Computed values

When the reaction H(g) + H* → H2(g) (abstraction by a radical) at a surface C atom on H-covered 4H-SiC(000-1) (0.98 nm² cell) is calculated with transition-state theory on HSE06-D3(BJ)//r²SCAN+rVV10 (remark: r2SCAN+rVV10 missed its lab check on barriers), the decadic logarithm of the rate per available site in 1/s, from the gas phase over the barrier, at 1 Torr and 1100 °C is 5.3 and the decadic logarithm of the rate per available site in 1/s, from the gas phase over the barrier, at 1 Torr and 1350 °C is 5.4.

When the initial uptake of triethylaluminium after the inhibitor (dimethylamino)trimethylsilane (100 Pa; a layer with a one-molecule gap in each cell wherever it stays) on bare W(110) against amorphous Si$_3$N$_4$ having 4.3 NH$_2$ and 4.3 NH sites per nm² (precursor partial pressure 10 Pa) is calculated with transition-state theory on optB88-vdW//r²SCAN+rVV10 (no better than guessing on published processes) (remark: r2SCAN+rVV10 missed its lab check on sticking probabilities; first steps on ideal surfaces, not a film's selectivity; one patch of a glass that a learned potential made; the limits are for a further step that takes 1 s or no time; the slab has a lower form; this approach missed its lab check on selectivity; uptake on W(110) may be too high), the lower limit of log10 r$_{uptake}$(W(110)) − log10 r$_{uptake}$(Si$_3$N$_4$) at 350 °C is -1.0 and the upper bound for the uptake rate on W(110) relative to that on Si$_3$N$_4$, as log10, at 350 °C is 0.6.

When the reaction Ru(EtCp)* + H2 → RuH(EtCp)* + H* (with that H on an atom that held the fragment) on amorphous SiO2 with 4.1 OH per nm², carrying the product of O-H* + Ru(EtCp)(dmpd) → O-Ru(EtCp)* + Hdmpd (in-plane cell area 1.45 nm², pressure of the gas 10 Pa) is calculated with transition-state theory on ωB97M-V//r²SCAN+rVV10 (remark: not checked against measurements; one patch of a glass that a learned potential made; the precursor's own reaction is doubtful; the reference surface isn't in its lowest form; the reference surface relaxed to a lower form; the slab has a lower form), the lg(k/s⁻¹) for the reaction starting from the adsorbed state, 250 °C is 4.0.

We ran harmonic free energies on rev-vdW-DF2 on NH$_3$ adsorbed on Mo(111) (A = 1.2 nm²) (remark: rough, and ignores reactions) and found that its thermodynamic equilibrium coverage (T = 200 °C, p = 10 Pa NH$_3$) is 0.8 per nm², its thermodynamic equilibrium coverage (T = 300 °C, p = 10 Pa NH$_3$) is 0.0 per nm² and its thermodynamic equilibrium coverage (T = 400 °C, p = 10 Pa NH$_3$) is 0.0 per nm².

When CH$_3$NC(CH$_2$)NCH$_3$ adsorption on Si-terminated MnP-type RhSi(011), axes ordered b < a < c is calculated with rev-vdW-DF2, the q$_{Bader}$(ads) is -1.28 e, the work-function difference between the surface with and without the adsorbate, one adsorbate per 1.58 nm² is -0.38 eV and the ω$_{max}$ of the adsorbate (harmonic) is 3130 cm^-1.

When an O atom (neighbours Ga at 1.85 Å (which has 4 O), Ga at 1.87 Å (4 O), Zn at 1.97 Å (5 O); 2.51 Å from the defect) at interstitial H (charge -1; as H on metal; nearest metals Ga at 1.6 Å, Zn at 2.5 Å, Ga at 2.7 Å, In at 2.9 Å and In at 3.3 Å) in amorphous In-Ga-Zn oxide (In:Ga:Zn = 1:4:1) is calculated with r2SCAN (remark: such values missed their lab check; a learned potential made the glass; usually not the lowest form at this charge), the ¹⁷O NMR quadrupolar coupling parameter C_Q is 5.56 MHz and the EFG asymmetry parameter η is 0.39.

When an O atom (bonded to 2 In and 2 Zn; 2.73 Å from the defect) at interstitial H (charge -1; as H on metal; nearest metals Zn at 1.6 Å, Zn at 2.0 Å, Zn at 2.5 Å, Zn at 2.7 Å and Zn at 3.1 Å) in a-InGaZnO (In:Ga:Zn = 1:1:4) is calculated with r2SCAN (remark: such values missed their lab check; a learned potential made the glass; usually not the lowest form at this charge), the ¹⁷O NMR quadrupolar coupling parameter C_Q is -2.13 MHz and the EFG asymmetry parameter η is 0.53.

We ran r²SCAN ΔSCF on r²SCAN+rVV10 geometries on a surface Al atom (bonded to 3 N, and to C of the adsorbate; 0.1 Å below the adsorbate-free surface's top heavy atom) beside the adsorbed product of the step SiMe3(NMe2) → SiMe3* + NMe2* on clean AlN(10-10) slab (surface coverage 1.08 nm⁻²) (remark: its lab check passed, but had no case like this; the product may have lower forms) and found that its Al 2p3/2 binding energy shift relative to the substrate peak is 0.67 eV, its initial-state contribution to the substrate-referenced aluminum 2p3/2 binding-energy shift is 0.52 eV and its core-hole screening contribution to the Al 2p3/2 BE shift relative to the substrate signal is 0.15 eV.

When a peroxo defect of charge +2 arising from hole self-trapping in noncrystalline In-Zn oxide (In:Zn molar ratio 1:1) (in the few-Å vicinity of a VBM O atom, initially threefold coordinated (Zn 1.90 Å, Zn 1.92 Å, In 2.13 Å)) is calculated with HISS (remark: a learned potential made the glass; not checked against measurements, and a related check on crystals missed; one site in one model; includes a lasting rearrangement of the glass), the trap depth E$_c$ − E$_t$ (0/+2) is 1.72 eV and the trap level E$_t$ − E$_v$ (0/+2) is 1.11 eV.

We ran one-shot HSE06 on r²SCAN+rVV10 orbitals and geometries on a t-ZrO$_2$ (001) slab in vacuum (P42/nmc, 6 cation layers) (Miller indices referred to a 3.6 × 3.6 × 5.2 Å cell, under -1.5% biaxial strain, clean surfaces) (remark: not checked against measurements; the k-mesh can miss a band edge) and found that its energy from the valence band maximum to the vacuum level (average of both surfaces) is 8.57 eV, its electron affinity referenced to the mean vacuum level of the two surfaces is 3.28 eV and its computed bandgap energy (counting any surface states) is 5.3 eV.

When gallium arsenide (GaAs) (F-43m) (biaxial tension, ε$_{xx}$ = ε$_{yy}$, σ$_{zz}$ = 0, z ⊥ (110)) is calculated with r2SCAN, the length of the most stretched Ga–As bond at 0% biaxial strain is 2.455 Å, the length of the most stretched Ga–As bond at 0.8% biaxial strain is 2.470 Å, the length of the most stretched Ga–As bond at 2% biaxial strain is 2.493 Å, the length of the most stretched Ga–As bond at 4% biaxial strain is 2.535 Å, the length of the most stretched Ga–As bond at 6% biaxial strain is 2.579 Å and the length of the most stretched Ga–As bond at 8% biaxial strain is 2.626 Å.

We ran transition-state theory on HSE06-D3(BJ)//r²SCAN+rVV10 on the reaction O-H* + MoCl5 → O-MoCl4* + HCl at a full inhibitor layer of (dimethylamino)dimethyl(octyl)silane (bound by SiMe2(nOct)(NMe2) + H* → SiC10H23* + C2H7N; 2.7 per nm²), less one molecule per cell, on a-Al$_2$O$_3$ with a surface OH coverage of 7.2 per nm² (in-plane cell area 1.11 nm², pressure of the gas 10 Pa) (remark: not checked against measurements; energies may be too low, as the slab itself rearranged; one patch of a glass that a learned potential made; the slab has a lower form; with estimated vibrations) and found that its Arrhenius activation energy at 400 °C, relative to the adsorbed state is 0.69 eV, its lg(k/s⁻¹) for the reaction starting from the adsorbed state, 400 °C is 5.8, its base-10 logarithm of the reverse rate coefficient in s⁻¹ at 400 °C is 8.3 and its lg of the reactive collision probability at the surface at 400 °C is -4.4.

We ran harmonic transition-state theory on RPBE//rev-vdW-DF2 on the conversion of adsorbed Ir(CH$_2$CHCH$_2$)$_3$ and adsorbed hydrogen into adsorbed Ir(CH$_2$CHCH$_2$)$_2$ and adsorbed CH$_3$CHCH$_2$ on Ir(111) (remark: only an estimate, as no saddle converged) and found that its common logarithm of the rate constant of the forward reaction in s⁻¹ per site, at 200 °C and unit coverages is 4.5, its common logarithm of the rate constant of the forward reaction in s⁻¹ per site, at 300 °C and unit coverages is 6.0, its common logarithm of the rate constant of the forward reaction in s⁻¹ per site, at 400 °C and unit coverages is 7.0 and its log10 of the reverse rate constant in s⁻¹ at 300 °C, per site at unit coverages is -10.4.

We ran transition-state theory on optB88-vdW//r²SCAN+rVV10 on the reaction [C2H3O2]* + MoCl5 → Cl* + [C2H3O2]MoCl4* at a full inhibitor layer of acetic acid (bound by AcOH → C2H3O2* + ½ H2; 5.6 per nm²) on TiN (100), bare (in-plane cell area 1.78 nm², pressure of the gas 10 Pa) (remark: not checked against measurements; each molecule is taken to wait as the bound ion; from a constrained structure, not a true saddle; the adsorbed precursor is ionized, so this holds only at about one per cell; with estimated vibrations) and found that its Arrhenius activation energy at 400 °C, relative to the adsorbed state is 0.81 eV, its lg(k/s⁻¹) for the reaction starting from the adsorbed state, 400 °C is 4.7 and its lg(r$_f$ / s⁻¹) per site, reverse reaction excluded, T = 400 °C is 3.6.

We ran r²SCAN+rVV10 on the ligand transfer F* + B(CH3)3 → CH3* + BF(CH3)2, which hands CH3 to a top Hf atom (originally bonded to 5 F and 3 O) on fluorinated monoclinic HfO$_2$(-111) surface at a F coverage of 18.3 nm⁻² (cell area 1.31 nm²) (remark: the starting site has a lower form; the surface is metastable, as it has a lower form) and found that its ΔE$_{ZPE}$ for the barrier measured from the adsorbed state is 0.03 eV, its zero-point energy correction to the transition-state energy, relative to the separated reactants is 0.07 eV, its ZPE contribution to the adsorption energy of the unreacted adsorbed state is 0.04 eV and its zero-point vibrational energy correction to the overall reaction energy, separated reactants to separated products is 0.00 eV.

We ran PW6B95-D3(BJ)//ωB97X-D3(BJ) on the gas-phase protolysis Cu(Me-amd) + CH3OH → Cu(CH3O) + HMe-amd (HMe-amd: N,N'-dimethylacetamidine, Me-amd: N,N'-dimethylacetamidinate) (remark: the same calculation in ωB97M-V missed its lab check on transition metals' reaction enthalpies) and found that its enthalpy change from reactants to products at 298 K is 54.9 kJ/mol.